DFT results

formula & space group & theory & energy of formation [eV/atom] \\
\hline
hexagonal MgPd2Cd3 & P6/mmm & DFT (r2SCAN) & -0.2 \\
Na4SSe & P4/mmm & DFT (r2SCAN) & -1.3 \\